DFT results

When the gas-phase dissociative ionization e⁻ + NiMe2(tmeda) → NiMe2 + tmeda⁺ + 2 e⁻ (tmeda: tetramethylethylenediamine) is calculated with PBE0-D3(BJ)//ωB97X-D3(BJ) (remark: not checked against measurements; a ground state's spin is unsure), the thermochemical reaction threshold ΔE(0 K) is 8.43 eV. When the aqueous ligand exchange [Mo(H2O)6]³⁺ + C2H6O7P2²⁻ → [Mo(C2H6O7P2)(H2O)4]⁺ + 2 H2O (ligand, in any protonation state: 1-hydroxyethane-1,1-diphosphonate) is calculated with PBE0-D3(BJ)/SMD//B3LYP-D4 with no outer waters (remark: the same calculation in ωB97M-V/SMD missed its lab check; the method's mean absolute error on like measurements is 10.0 log units), the log₁₀ K_bind (25 °C) is 23.9. When an In atom (with a share of the trapped electrons; neighbours O at 2.18, 2.23, 2.24, 2.29 and 2.47 Å; nearest metal In at 2.87 Å; 3.51 Å from the defect) at interstitial H (charge -1; as a hydroxyl; nearest metals Ga at 2.4 Å, In at 2.5 Å, In at 2.7 Å, In at 2.7 Å and In at 2.8 Å) in amorphous In-Ga oxide (In:Ga = 2:1) is calculated with HSE06 ΔSCF on r2SCAN geometries (remark: not checked against measurements; a learned potential made the glass; metals trap two of the electrons, and in HSE06 such forms are almost never as stable as charge +1; without the cell's charged background, about 0.2 eV higher per unit of positive charge), the core-electron binding energy shift ΔCEBE of In 3d from the In mean in the defect-free film is -0.24 eV. When the reaction HCOOH* → HCOO* + H* on Mo(321) precovered with 2.4 (Cp) per nm² (1.67 nm² cell) is calculated with harmonic transition-state theory on r2SCAN+rVV10//rev-vdW-DF2 (remark: the same calculation in rev-vdW-DF2 missed its lab check on clean surfaces' barriers; the layer has a lower arrangement that the search missed), the decadic logarithm of the forward rate coefficient in s⁻¹ at 200 °C is 11.8, the decadic logarithm of the forward rate coefficient in s⁻¹ at 300 °C is 12.0, the decadic logarithm of the forward rate coefficient in s⁻¹ at 400 °C is 12.2 and the log10 of the reverse rate constant in s⁻¹ at 300 °C, per site at unit coverages is -1.1. We ran LDA on r2SCAN+rVV10 geometries on a free-standing (001) slab of polar orthorhombic (Pca21) ZrO2 with 6 cation layers (polar axis [001], 1×2 slab with 2 OH⁻ added to the positively poled face and 2 H⁺ to the negatively poled face, 2 Zr replaced by Dy and 1 O removed per 53 Å² cell, Dy in the outermost cation layer of the negatively poled face) (remark: not checked against measurements; sensitive to the arrangement of H) and found that its doping-induced change in the vacuum level difference (positive polar surface minus negative polar surface) is -0.22 eV. We ran RPBE//rev-vdW-DF2 on the loss of one O atom from adsorbed CH2C(O)CHC(O)O to the Rh(100) surface, leaving CH2C(O)CHCO* and O* and found that its activation energy from the adsorbed reactant is 1.16 eV. We ran ωB97X-D3(BJ) on gaseous Ti(CH3CH(CH3)O)3I and found that its total dipole moment is 4.62 D. We ran harmonic transition-state theory on r2SCAN+rVV10//rev-vdW-DF2 on the dissociation of adsorbed H2O into adsorbed OH and H on Ru(10-15) with 1.8 preadsorbed Cp ligands per nm² (surface cell area 1.69 nm²) (remark: the same calculation in rev-vdW-DF2 missed its lab check on clean surfaces' barriers) and found that its decadic logarithm of the forward rate coefficient in s⁻¹ at 200 °C is 7.1, its decadic logarithm of the forward rate coefficient in s⁻¹ at 300 °C is 8.0, its decadic logarithm of the forward rate coefficient in s⁻¹ at 400 °C is 8.7 and its log10 of the reverse rate constant in s⁻¹ at 300 °C, per site at unit coverages is -2.8. When cleavage through a sheet of interstitial H in the (110) plane of Fe (Im-3m) (4.55 H per nm² or 1 per 4 primitive cells of the plane, neutral cell, cut between atomic planes 1.97 Å apart) is calculated with r2SCAN+rVV10 on rescaled PBEsol geometries (remark: not checked against measurements), the change in rigid work of separation per H atom relative to the pure crystal is -0.61 eV, the σ_max of the rigid traction–separation curve (estimated at the PBEsol peak position) is 34.8 GPa and the relative shift of the maximum traction from the pure-crystal value, estimated at the opening of maximum traction in PBEsol is -0.5 %. When La on Hf's site next to interstitial Cu in monoclinic HfO2 (P21/c) (charge -1, spin 1/2, about C1 symmetry, nucleus: Hf with 7 O at 2.03 to 2.29 Å, 4.31 Å from the atom with the most spin) is calculated with HSE06 (remark: hardly checked against measurements for such a metal; this charge is never the stable one; the orbital term is left out, and may be large; the isotropic part lacks core polarization), the ¹⁷⁷Hf isotropic hyperfine parameter a_iso is 46.8 MHz and the ¹⁷⁷Hf dipolar HFC A_dip (A∥ = A_iso + 2A_dip) is 1.44 MHz. We ran r2SCAN on cleavage on the (111) plane of Pb (Fm-3m) (cut between atomic planes 2.88 Å apart) and found that its cohesive stress at a rigid separation of 1.05 Å is 3.28 GPa, its cohesive stress at a rigid separation of 1.4 Å is 2.46 GPa, its cohesive stress at a rigid separation of 1.9 Å is 1.52 GPa, its cohesive stress at a rigid separation of 2.6 Å is 0.73 GPa and its cohesive stress at a rigid separation of 3.6 Å is 0.22 GPa. We ran HSE06 on r2SCAN+rVV10 geometries on wz-AlN:Mg,Zr with 8.33% Mg and 8.33% Zr as percentages of all cation sites (Al40Mg4Zr4N48 SQS (one configuration), (0001) film strained biaxially by -2%, homogeneous +P to -P or reverse switching through the layered hexagonal structure) (remark: not checked against measurements) and found that its energy barrier to polarisation reversal, ΔE_b is 465.8 meV per formula unit. When a 5-atom In cluster on Si(111), with one CH3 on each top Si atom (unreacted with the surface) is calculated with rev-vdW-DF2 (remark: the same calculation in r2SCAN+rVV10 missed its lab check; the flat form isn't level), the heaped or upright minus flat-lying energy difference is -0.07 eV. When the band of the O-H stretch of OH bonded to Si (the higher in wavenumber of 2 such; one mode per cell) at the reacting site after the step O-SiMe3* + Al2Me6 → O-Al2Me5* + SiMe4 (earlier: SiMe3(NMe2) binds at O-H and loses NMe2 as HNMe2) on hydroxylated α-cristobalite SiO2(101) (single silanols, 4.9 OH/nm²) (cell area 1.6 nm²) is calculated with rev-vdW-DF2 (remark: the product may have lower forms), the avg. bond length (stretching bonds) is 0.970 angstrom. When HNMe2 adsorbed on GaAs(110), with one OH on each top Ga and one H on each top As (adsorbed without dissociation, 0.74/nm²) is calculated with RPBE-D3//r2SCAN+rVV10 (remark: not checked against measurements; the surface is metastable, as it has a lower form; at best metastable, as a reacted form is lower in r2SCAN+rVV10; a bond of the surface opens), the adsorbate binding energy E_b (more negative = stronger binding) is -0.90 eV. When an ordered monolayer of the sulfonic acid C6H6O3S (R-SO3H → RSO3* + ½ H2, R = phenyl) on clean Pt(111) single-crystal surface (Γ = 5 molecules nm⁻², 2/cell) is calculated with BEEF-vdW on rev-vdW-DF2 geometries (remark: not checked against measurements), the work function of the bare surface is 5.92 eV. When an O atom (bonded to 2 Ga and 2 Zn; 3.29 Å from the defect) at an O vacancy holding one H (charge +1; as H on metal; the missing O was bonded to 2 Ga and 1 Zn; nearest metals Zn at 1.9 Å, Ga at 2.0 Å, Ga at 2.4 Å, Zn at 3.2 Å and Ga at 3.3 Å) in amorphous Ga-Zn oxide (Ga:Zn = 1:2) is calculated with LAK on r2SCAN geometries (remark: such values missed their lab check; a learned potential made the glass; the sign means little, as η is near 1), the C_Q(¹⁷O) is -1.79 MHz. When the gas-phase protolysis Rh(hfac)(CO)2 + HCl → RhCl(CO)2 + Hhfac (Hhfac: hexafluoroacetylacetone (enol), hfac: hexafluoroacetylacetonate) is calculated with transition-state theory with Eckart tunneling on ωB97M-V//ωB97X-D3(BJ) (remark: this method missed its lab check on rates), the log10 of the high-pressure-limit rate constant (cm³ molecule⁻¹ s⁻¹) at 100 °C is -20.8, the log10 of the high-pressure-limit rate constant (cm³ molecule⁻¹ s⁻¹) at 200 °C is -19.1, the log10 of the high-pressure-limit rate constant (cm³ molecule⁻¹ s⁻¹) at 300 °C is -18.0 and the log10 of the high-pressure-limit rate constant (cm³ molecule⁻¹ s⁻¹) at 400 °C is -17.1. We ran DD-r2SCAN + one-dimensional multiphonon theory with HSE06 coupling on the As–Cl complex (As(Si)–Cl(C)) in 4H-silicon carbide (on the C h site and the Si h site, net spin polarization 0 μB in the 0 charge state and 1 μB in the -1 charge state) (remark: a lower electronic state was found; depends on the cell's size; the carrier changes its orbital on the way; from an extrapolated curve; such values missed their lab check badly, and real capture can be far faster) and found that its electron capture cross-section σ_n at room temperature via direct multiphonon emission, defect charge q = 0 before capture is 1.4e-15 cm². We ran PBEsol on the band of the Al-Cl stretch of Cl bonded to Al and Mo (mixed with the Mo-Cl stretch of Cl bonded to Mo; one mode per cell) at the reacting site after the step MoO2Cl2 → MoO2Cl* + Cl* on uncovered (111) face of aluminum (cell area 1.1 nm²) (remark: not checked against measurements; the product may have lower forms) and found that its surface-normal component of the infrared intensity per cell is 9.1 km/mol. We ran r2SCAN + Kubo-Greenwood on PBEsol geometries on randomly placed Ta atoms on Ir sites in cubic iridium (Ir) (Fm-3m, No. 225) (mean over directions with stationary atoms, 5.8 defects for every 100 sites of the host lattice) (remark: spin-orbit coupling, which is left out, would probably raise it) and found that its residual resistivity ρ_0 is 18.4 uOhm cm and its residual resistivity per unit defect concentration is 3.2 μΩ cm per % of sites. When an extra Au atom in amorphous HfO2 (charge +1, mean over cells) is calculated with r2SCAN (remark: not checked against measurements; a learned potential made the glass; may be too low, as a lower state was found; a lower path may be missing), the energy barrier to migrate 10 Å from the most stable site is 3.12 eV. When the aqueous cleavage of the Ge-Si bond of Ge(SiH3)(OH)2-SiH3 (a cluster model of SiGe) by water (4 further explicit waters, in pure water, associative path) is calculated with ωB97M-V/SMD//B3LYP-D4 (remark: this method missed its lab check; ωB97M-V's barriers for Ge and SiGe are far above those from measured etch rates), the overall free-energy barrier ΔG‡ (25 °C, largest climb from the reactants or any earlier minimum) is 157.3 kJ mol⁻¹ and the log10 of the Eyring rate constant per bond (s⁻¹) in pure water at 25 °C is -14.8. We ran ωB97X-D3(BJ) on the gas-phase protolysis Ir(hfac)(CO)2 + HI → IrI(CO)2 + Hhfac (Hhfac: hexafluoroacetylacetone (enol), hfac: hexafluoroacetylacetonate) and found that its singlet TS entropy with respect to the isolated reactants (step 2 of 2, 298 K, 1 bar) is -145.6 J/(mol K) and its ΔZPE‡ relative to separated reactants (singlet path, step 2 of 2) is 5.2 kJ mol⁻¹.